Relaxed structures from a DFT study of interstitial O near the interface of monoclinic ZrO2(001) on amorphous SiO2

They can include metastable forms and reference structures, such as a clean host or a free molecule. Learned potentials proposed many of the starting structures, and made any amorphous part.

A periodic cell (O357Si78Zr100, charge +1, net moment 1 μB), relaxed in HSE06:
535
Lattice="11.6852 11.6515 0 -11.4247 11.6515 0 0 0 26.6745" pbc="T T T"
O -0.941 1.855 0.139
O 0.549 4.13 0.085
O 2.902 8.72 0.134
O -3.529 8.914 0.12
O 8.032 8.911 0.131
O -8.059 11.429 0.097
O 3.505 11.431 0.119
O -0.807 13.501 0.145
O 0.684 15.779 0.091
O 3.035 20.365 0.116
O 1.192 6.821 0.235
O 1.325 18.467 0.237
O -5.186 15.845 0.352
O 6.369 15.843 0.359
O 0.606 9.396 0.53
O -8.612 13.959 0.538
O 2.947 13.961 0.546
O 0.74 21.041 0.524
O -1.815 5.362 0.56
O -3.901 11.937 0.647
O 7.657 11.946 0.639
O -1.683 17.01 0.563
Zr -5.785 11.497 0.662
Zr 5.773 11.5 0.678
O -6.078 7.092 0.819
O 5.472 7.1 0.842
Zr 3.55 6.838 1.02
Zr -1.459 9.091 0.998
Zr 3.686 18.484 1.009
Zr -1.325 20.737 0.998
Zr 0.815 2.268 1.258
Zr -3.714 4.528 1.282
Zr 0.947 13.911 1.27
Zr -3.584 16.179 1.277
Zr -2.219 12.455 1.43
Zr 9.336 12.458 1.426
Zr -6.637 14.877 1.418
Zr 4.918 14.874 1.426
Zr 0.148 5.655 1.608
Zr -9.105 10.189 1.565
Zr 2.449 10.194 1.59
Zr 0.276 17.297 1.615
Zr -4.68 8.065 1.688
Zr 6.88 8.067 1.7
O 3.678 4.934 1.802
O -10.201 11.981 1.802
O 1.359 11.984 1.825
O -3.03 14.37 1.848
O 3.811 16.587 1.808
O -5.638 9.824 1.905
O 5.942 9.836 1.934
O 8.531 14.373 1.856
O -0.811 7.432 2.051
O -0.679 19.081 2.054
O -1.35 10.8 2.433
O 10.21 10.802 2.428
O -5.912 13.134 2.392
O 5.647 13.132 2.396
O -3.751 6.231 2.493
O -3.619 17.882 2.491
O 0.92 3.837 2.572
O -8.24 8.457 2.603
O 3.329 8.463 2.621
O 1.05 15.479 2.581
O -2.852 8.744 2.745
O -0.615 1.773 2.778
O 1.75 6.339 2.831
O 8.712 8.745 2.758
O -7.656 11.059 2.814
O 3.908 11.053 2.84
O -0.493 13.417 2.782
O 1.871 17.984 2.84
O -5.053 15.703 2.868
O 6.506 15.701 2.877
O -1.137 5.181 3.26
O 1.261 9.828 3.297
O -3.224 12.225 3.31
O 8.333 12.223 3.304
O -7.861 14.533 3.261
O 3.695 14.529 3.267
O -1.002 16.83 3.266
O 1.395 21.481 3.286
O -5.616 7.662 3.525
O 5.962 7.67 3.547
Zr 2.663 4.665 3.732
Zr -1.969 7.052 3.745
Zr -11.175 11.663 3.666
Zr 0.359 11.665 3.697
Zr -4.21 13.974 3.728
Zr 7.346 13.972 3.738
Zr 2.793 16.313 3.737
Zr -6.668 9.442 3.777
Zr 4.91 9.446 3.804
Zr -1.838 18.695 3.753
Zr -7.407 12.726 4.039
Zr -2.81 10.407 4.116
Zr 8.761 10.411 4.114
Zr 4.143 12.724 4.056
Zr -0.6 3.418 4.172
Zr -5.178 5.758 4.198
Zr 1.804 8.022 4.161
Zr -0.471 15.049 4.186
Zr -5.046 17.401 4.197
Zr 1.92 19.67 4.156
O -9.459 12.458 4.442
O 4.373 5.437 4.512
O -4.833 10.122 4.492
O 6.753 10.135 4.531
O 2.094 12.436 4.462
O -2.481 14.713 4.546
O 4.507 17.083 4.523
O -2.604 3.055 4.563
O -0.218 7.62 4.609
O -0.097 19.277 4.619
O 1.308 3.682 5.136
O -0.932 10.658 5.076
O 10.643 10.682 5.067
O -5.525 12.996 5.064
O 6.026 13 5.067
O 1.443 15.327 5.14
O -3.277 5.994 5.152
O -7.899 8.339 5.193
O 3.676 8.335 5.202
O -3.145 17.649 5.152
O -0.28 1.496 5.37
O -2.503 8.456 5.411
O -7.124 10.813 5.385
O 4.467 10.812 5.416
O -0.165 13.132 5.385
O -4.742 15.457 5.43
O 6.817 15.462 5.436
O 2.238 17.777 5.448
O -2.369 20.118 5.44
O 2.106 6.125 5.451
O -3.206 11.418 5.95
O 8.386 11.5 5.933
O -7.797 13.73 5.934
O 3.745 13.734 5.936
O 1.494 20.722 5.949
O -0.973 4.439 5.99
O 1.386 9.067 5.951
O -0.84 16.083 5.991
O 6.006 6.622 6.091
O -5.548 6.669 6.088
Zr 1.644 1.766 6.323
Zr -5.213 11.059 6.329
Zr 1.737 13.394 6.333
Zr -2.993 4.11 6.384
Zr 3.968 6.404 6.42
Zr -0.598 8.691 6.387
Zr 6.382 11.054 6.372
Zr -2.867 15.728 6.39
Zr 4.098 18.07 6.42
Zr -0.476 20.333 6.409
Zr -1.445 12.072 6.739
Zr 10.189 12.133 6.661
Zr -6.057 14.432 6.75
Zr 5.462 14.446 6.725
Zr 0.783 5.113 6.821
Zr -3.79 7.427 6.817
Zr -8.429 9.744 6.775
Zr 3.147 9.741 6.782
Zr 0.926 16.744 6.806
Zr -3.67 19.036 6.822
O 6.715 9.131 7.121
O -4.773 9.218 7.144
O -9.419 11.546 7.077
O 2.185 11.544 7.094
O 4.405 4.572 7.189
O -2.366 13.911 7.188
O 9.161 13.916 7.219
O 4.527 16.238 7.185
O -0.13 6.918 7.284
O 0.014 18.55 7.281
O -0.593 10.376 7.676
O -5.187 12.72 7.693
O 6.382 12.788 7.692
O -0.556 22.055 7.692
O 1.64 3.388 7.753
O -2.922 5.741 7.812
O -7.543 8.046 7.803
O 4.02 8.029 7.811
O 1.792 15.038 7.756
O -2.798 17.332 7.812
O 0.071 1.294 7.991
O -6.734 10.611 7.972
O 4.87 10.611 8.001
O 0.251 12.938 8.001
O -4.343 15.288 8.04
O 7.194 15.392 8.04
O 2.476 5.954 8.084
O -2.108 8.266 8.078
O 2.607 17.615 8.089
O -1.964 19.823 8.101
O 8.143 10.805 8.192
O 2.023 9.379 8.544
O -2.548 11.734 8.549
O 2.12 21.031 8.541
O -7.133 14.106 8.571
O 4.437 14.122 8.585
O -0.189 16.365 8.644
O -0.336 4.745 8.661
O -4.849 7.132 8.72
O 6.698 7.063 8.721
O 8.927 11.777 8.657
Zr -10.477 11.207 8.922
Zr 1.105 11.202 8.93
Zr 3.343 4.242 9.024
Zr 5.697 8.849 8.996
Zr -5.85 8.91 8.985
Zr -3.447 13.537 8.953
Zr 7.987 13.74 8.97
Zr 3.474 15.904 9.027
Zr -1.244 6.579 9.119
Zr -1.087 18.144 9.111
Zr -6.704 12.268 9.317
Zr 4.858 12.274 9.326
Zr 0.128 2.929 9.415
Zr -2.108 9.928 9.389
Zr 0.294 14.554 9.424
Zr -4.417 5.338 9.505
Zr 2.499 7.619 9.488
Zr 9.488 9.675 9.543
Zr -4.269 16.889 9.473
Zr 2.632 19.276 9.487
O -8.723 11.917 9.691
O 2.862 11.902 9.719
O -4.104 9.615 9.778
O -1.9 2.438 9.921
O 7.457 9.426 9.914
O -1.707 14.086 9.937
O -6.283 16.572 9.924
O 5.26 16.617 9.912
O 0.532 7.16 9.967
O 0.657 18.796 9.989
O -0.23 10.229 10.236
O 1.994 3.208 10.344
O -4.811 12.512 10.292
O 6.768 12.553 10.282
O -0.069 21.841 10.256
O -7.125 7.821 10.428
O 4.429 7.805 10.427
O 2.154 14.858 10.358
O -2.41 17.063 10.445
O -2.543 5.433 10.453
O 0.442 0.984 10.6
O -6.372 10.315 10.561
O 5.217 10.305 10.581
O 0.607 12.641 10.611
O -4.021 14.961 10.579
O 7.484 15.03 10.596
O 2.859 5.628 10.68
O 2.983 17.294 10.694
O -1.778 7.972 10.786
O -1.641 19.628 10.786
O 2.114 8.919 11.144
O -7.095 13.289 11.102
O 4.476 13.277 11.12
O 9.025 11.001 11.173
O -2.526 11.053 11.18
O 2.25 20.543 11.162
O -0.248 3.891 11.295
O -0.095 15.563 11.294
Zr -2.286 3.671 11.649
O -4.816 6.215 11.573
Zr -9.106 12.86 11.572
Zr 2.46 12.859 11.595
Zr -2.144 15.294 11.645
O -4.681 17.844 11.614
Zr 4.739 5.955 11.687
Zr 7.114 10.507 11.718
Zr -4.44 10.55 11.656
Zr 4.862 17.627 11.688
Zr 0.105 8.319 11.761
Zr -5.266 13.873 11.829
Zr 0.276 19.952 11.796
Zr -7.678 9.535 11.94
Zr 3.862 9.541 11.932
Zr -0.732 11.628 11.889
Zr 10.819 11.614 11.895
Zr 6.287 13.861 11.854
Zr 1.554 4.625 12.073
Zr 1.691 16.271 12.084
O -8.527 11.218 12.346
O -3.961 8.85 12.435
O 3.045 11.227 12.383
Zr -3.084 7.117 12.472
O 7.64 8.846 12.538
O -6.405 15.525 12.546
O 5.163 15.527 12.549
Zr -2.977 18.723 12.534
O 1.462 6.932 12.605
O -0.487 9.912 12.735
O 1.602 18.575 12.656
O -0.365 21.543 12.741
O 2.554 2.909 12.897
O -4.193 12.342 12.927
O 7.374 12.325 12.936
O -1.747 13.302 12.881
O 9.818 13.275 12.884
O 2.697 14.561 12.91
O -7.538 7.765 13.048
O 4.003 7.777 13.038
O -6.072 10.611 13.13
O -3.769 14.741 13.085
O 7.807 14.725 13.085
O -2.141 4.977 13.155
O -0.999 7.114 13.243
O 5.484 10.603 13.159
O -10.751 12.245 13.217
O 0.808 12.271 13.222
O -2.005 16.608 13.159
O -0.872 18.741 13.249
O 3.289 5.449 13.314
O 3.438 17.09 13.331
Si 2.716 6.942 13.622
O -6.641 13.255 13.64
Si -7.412 14.762 13.592
Si 4.155 14.774 13.602
O 0.454 4.824 13.67
O 4.929 13.261 13.652
Si -3.151 13.371 13.702
Si 8.42 13.354 13.707
O 0.594 16.456 13.689
Si 2.871 18.581 13.653
Si -0.896 5.623 13.991
Si -0.76 17.248 13.999
O 1.58 9.885 14.311
Si -6.382 11.712 14.276
Si 5.169 11.714 14.295
O 1.716 21.51 14.312
O -3.401 7.014 14.45
Si -10.742 11.321 14.533
Si 0.809 11.344 14.537
O -3.283 18.606 14.493
O 2.292 7.466 15.096
O 10.865 11.042 15.12
O -0.698 11.068 15.115
O -7.643 11.168 15.081
O 3.908 11.186 15.106
O -7.495 15.208 15.097
O 4.071 15.207 15.109
O 2.459 19.109 15.128
O -3.237 13.346 15.323
O 8.329 13.338 15.328
O -5.297 11.907 15.439
O 6.264 11.907 15.451
O -1.048 5.407 15.588
Si 1.625 8.863 15.585
O -0.923 17.042 15.597
Si 1.777 20.505 15.601
O 9.093 9.109 15.671
O -2.487 9.156 15.677
O -9.937 11.995 15.784
O 1.609 12.006 15.798
Si -3.228 7.714 15.882
Si -3.092 19.335 15.911
O 0.092 8.729 16.059
Si -1.102 9.842 16.108
O 0.247 20.367 16.081
Si -0.96 21.466 16.114
Si -8.633 11.198 16.339
Si -4.541 13.041 16.293
Si 7.025 13.04 16.3
Si 2.905 11.197 16.355
O -4.679 7.907 16.541
O -5.438 14.39 16.514
O 6.132 14.392 16.52
O 6.886 7.906 16.561
Si -6.828 15.245 16.555
Si 4.738 15.24 16.567
O -9.027 9.657 16.705
O 2.509 9.651 16.701
O 4.753 5.163 16.889
O 4.888 16.809 16.899
Si -1.185 5.864 17.133
O -2.411 6.909 17.053
Si -1.049 17.489 17.145
O -2.28 18.532 17.083
O -7.93 14.605 17.536
O 3.638 14.591 17.542
O 0.19 6.569 17.609
O -1.211 10.423 17.593
O 10.328 10.401 17.593
O 3.533 11.944 17.624
O -7.998 11.96 17.596
O 0.326 18.197 17.612
O -6.907 7.732 17.728
O 4.646 7.739 17.722
O -4.213 12.407 17.739
O 7.351 12.409 17.748
Si -5.407 8.361 17.892
Si 6.142 8.369 17.9
Si 4.23 6.194 18.031
O -5.187 9.952 17.988
O 6.363 9.96 17.986
Si 4.363 17.84 18.04
O -1.424 4.698 18.274
O 2.65 6.086 18.265
O -1.284 16.325 18.286
O 2.785 17.729 18.277
Si -8.347 13.323 18.407
Si 3.204 13.32 18.422
O 1.507 1.663 18.747
Si -4.476 11.171 18.783
Si 7.079 11.172 18.788
O 1.635 13.335 18.763
Si 1.197 6.433 18.859
Si 1.33 18.075 18.866
Si -1.416 10.713 19.155
Si 10.134 10.705 19.154
O -4.853 7.742 19.296
O 6.688 7.757 19.309
O 5.017 5.718 19.355
O -3.02 10.812 19.422
O 8.532 10.806 19.428
O 5.15 17.363 19.363
O -0.628 12.07 19.522
O 10.924 12.065 19.506
O 1.258 7.806 19.688
O -7.425 13.374 19.712
O 4.128 13.372 19.726
O 1.385 19.456 19.682
Si -0.748 4.407 19.753
O 0.631 5.259 19.816
Si -0.615 16.053 19.771
O 0.763 16.908 19.831
Si 0.387 1.47 19.904
O -5.545 11.509 19.945
O 6.011 11.509 19.949
Si 0.521 13.126 19.924
O -0.387 2.869 20.046
O -0.734 9.527 20.029
O -0.606 21.176 20.031
O -0.256 14.52 20.085
Si -5.364 6.476 20.158
Si 6.181 6.483 20.16
O -4.127 5.486 20.401
O -4.003 17.149 20.403
O -9.729 10.199 20.513
O 1.829 10.2 20.52
Si 0.709 9.017 20.574
Si 0.838 20.667 20.571
Si -6.588 12.454 20.731
Si 4.97 12.451 20.741
O -1.715 4.841 20.979
O -1.59 16.502 20.984
O -10.243 12.633 21.253
O 1.321 12.632 21.265
Si -3.176 5.015 21.615
O -6.03 6.871 21.591
O 5.512 6.873 21.592
Si -9.339 11.321 21.631
Si 2.222 11.318 21.64
O -7.737 11.645 21.581
O 3.825 11.639 21.592
O -5.615 13.418 21.573
O 5.946 13.413 21.58
Si -3.052 16.674 21.617
O 0.554 8.577 22.131
O -6.161 15.91 22.099
O 5.404 15.907 22.1
O 0.684 20.226 22.127
O -3.652 15.258 22.199
O 7.911 15.251 22.203
Si -5.16 14.685 22.439
Si 6.402 14.681 22.445
Si 5.09 5.76 22.688
Si 5.227 17.409 22.684
O -3.189 6.189 22.759
O -3.063 17.846 22.763
O -9.8 10.691 23.076
O 1.76 10.688 23.084
O 3.602 5.885 23.24
O 3.736 17.53 23.232
Si 0.783 9.425 23.488
Si 0.91 21.077 23.483
O -5.478 5.911 23.962
O 6.217 14.148 23.973
O -5.343 14.152 23.967
O -5.35 17.561 23.963
O -0.511 21.575 24.047
Si -4.064 6.652 24.059
O -0.639 9.921 24.052
Si -3.937 18.302 24.065
O -4.306 8.228 24.311
O 7.244 8.225 24.325
O -1.179 12.361 24.436
O 10.366 12.363 24.434
O -0.204 3.01 24.51
O 1.74 4.711 24.46
O -0.064 14.656 24.517
O 1.87 16.362 24.456
O -3.148 10.486 24.563
O 8.404 10.481 24.57
Si 3.251 5.205 24.674
O 1.371 8.496 24.675
O -7.863 13.114 24.672
O 3.697 13.106 24.682
Si 3.383 16.851 24.665
O 1.495 20.143 24.668
O -0.733 5.537 24.849
Si -1.627 10.865 24.886
Si 9.925 10.864 24.886
O -0.602 17.182 24.852
Si -6.585 14.109 24.978
Si 4.973 14.105 24.982
O -7.243 15.574 25.041
O 4.313 15.568 25.033
Si 0.353 4.391 25.15
Si 0.488 16.039 25.155
Si -0.346 1.631 25.293
Si -4.158 9.48 25.346
Si -0.208 13.277 25.301
O -3.303 6.079 25.375
Si 7.396 9.477 25.358
O -3.173 17.726 25.378
O -10.269 12.742 25.747
O 3.472 6.235 25.846
O -5.49 10.278 25.767
O 6.065 10.271 25.788
O 1.292 12.734 25.76
O 3.602 17.88 25.837
Si -1.766 6.259 25.857
Si -1.634 17.906 25.858
O -1.319 7.77 26.101
Si -8.634 12.761 26.057
Si 2.928 12.759 26.069
O -1.188 19.417 26.1
Si 1.406 8.304 26.275
Si 1.536 19.946 26.267
O -6.155 13.509 26.44
O 5.403 13.51 26.447
O -1.494 10.853 26.507
O 10.065 10.851 26.507
